## bare copper(111), bis(ethylcyclopentadienyl)ruthenium adsorbed on a full inhibitor layer of butylamine (bound by BuNH2 → C4H10N* + ½ H2; 6.1 per nm²), cell footprint 1.48 nm²
rev-vdW-DF2//r2SCAN+rVV10 results
remark: not checked against measurements
molecular adsorption energy, E(surface + molecule) − E(surface) − E(molecule): -0.36 eV

## *CHCHCCH + *O → *CHCCHC + *OH on Ir(211)
optB88-vdW//rev-vdW-DF2 results
remark: the same calculation in rev-vdW-DF2 missed its lab check
activation energy relative to the separately adsorbed reactants: 1.35 eV

## cubic In3AlAs4 (P-43m), Ru interstitial (Ru_i), chemically ordered alloy
DD-RSH-CAM results
remark: a lower state may be missing; spin-orbit coupling matters here, and is left out; less sure for a partly filled d or f shell; a charge may not be stable; this method missed its lab check
E(2+/+) - E_VBM: 0.24 eV
E_CBM - E(2+/+): 0.91 eV

## polar orthorhombic (Pca21) Hf0.5Zr0.5O2 with Ce on 6.25% of the cation sites, (111) layer, -1% biaxial strain, one quasi-random Hf15Zr15Ce2O64 structure, lowest polarization-inversion path found with no constraint on the path, 32 formula units
HSE06 on r2SCAN+rVV10 geometries results
remark: not checked against measurements
barrier height for polarization switching: 39.8 meV per formula unit

## diamond-cubic germanium, Te substitutional (TeGe), charge state +2, free-carrier scattering neglected
PBEsol (partly with r2SCAN force constants) + T-matrix and Boltzmann transport results
remark: the same calculation in r2SCAN missed its lab check on dopants that give free carriers; from a small supercell, whose images affect the defect strongly; the host's gap nearly or wholly closes in this functional
critical defect concentration for a 10% drop in κL at 300 K: 2.5e+19 cm^-3
critical defect concentration for a 50% drop in κL at 300 K: 4.6e+20 cm^-3

## MgF2(110), reaction Mg* + 2 F* + Si(CH3)3(OCH3)(g) → Mg vacancy + MgF(OCH3)(g) + SiF(CH3)3(g) at a top Mg atom (originally bonded to 5 F), 1.58 nm² cell
RPBE//r2SCAN+rVV10 results
remark: r2SCAN+rVV10 missed its lab check on which materials etch
net reaction energy per atom removed: 4.46 eV

## Mo_Ta in a-Ta50Si20N30, arithmetic mean over sites
PBEsol on r2SCAN geometries results
remark: not checked against measurements; a learned potential made the glass; sites were chosen for an easy hop of the host's atom
defect-pair binding energy with a neighbouring V_Ta (positive: attractive, negative: repulsive): -0.18 eV

## 4H-silicon carbide, complex formed by C on the Si site and the O interstitial (C_Si–O_i), 4H polytype, charge 0, on the Si site with 4 C at 1.88 to 1.89 Å and the C site with 4 Si at 1.88 to 1.90 Å, atom: Si with 1 O at 1.61 Å and 3 C at 1.84 to 1.85 Å, 1.6 Å from the defect
r2SCAN results
Si Bader charge q (ground state): 2.85 e
Δq_Bader(Si) relative to the pristine bulk: 0.12 e

## amorphous Al2O3 with 7.2 OH per nm², isopropoxodimethylaluminium adsorbed on a full inhibitor layer of acetylacetone (enol) (bound by Hacac + OH* → C5H7O2* + H2O; 3.6 per nm²), 1.11 nm² cell
HSE06-D3(BJ)//r2SCAN+rVV10 results
remark: not checked against measurements; one patch of a glass that a learned potential made; the slab has a lower form
molecular adsorption energy, E(surface + molecule) − E(surface) − E(molecule): -1.57 eV

## wurtzite aluminum nitride, Al-site C (CAl), 1×10²⁰ cm⁻³ defects in the -1 charge state, C displaced from the lattice site on relaxation, without phonon–carrier scattering
r2SCAN + T-matrix and Boltzmann transport results
remark: this method missed its lab check on dopants that give free carriers; the defect's scattering is probably a little low
mean phonon-defect scattering rate τ⁻¹ at a frequency of 2 THz: 0.38 ns⁻¹
mean phonon-defect scattering rate τ⁻¹ at a frequency of 3 THz: 2.1 ns⁻¹
mean phonon-defect scattering rate τ⁻¹ at a frequency of 4 THz: 7.7 ns⁻¹
mean phonon-defect scattering rate τ⁻¹ at a frequency of 6 THz: 95 ns⁻¹
mean phonon-defect scattering rate τ⁻¹ at a frequency of 8 THz: 130 ns⁻¹
mean phonon-defect scattering rate τ⁻¹ at a frequency of 12 THz: 140 ns⁻¹

## an extra Ru atom in borosilicate glass with four B to 15 Si, charge 0, mean over cells' lowest sites
r2SCAN results
remark: not checked against measurements; the glass is a bond-switching model
incorporation energy with respect to bulk Ru: 5.05 eV
solution energy relative to a free Ru atom: -1.22 eV

## antipolar orthorhombic (Pbca) ZrO2 with Si on 6.25% of the cation sites, clamped to the polar phase's (001) plane at +1% biaxial strain, in its own lowest orientation, one quasi-random Zr30Si2O64 cell
r2SCAN+rVV10 results
cell volume per cation: 33.89 Å3
σ∥ (mean in-plane stress, tensile positive): 5.0 GPa